DFT results

| crystal | space group | functional | mixing enthalpy with respect to Pnma WAs and Pnma TaAs [meV/atom] |
|---|---|---|---|
| As2 Ta1 W1 | Pmn2$_{1}$ | SevenNet-l3i5 (machine-learned potential) | -43.20 |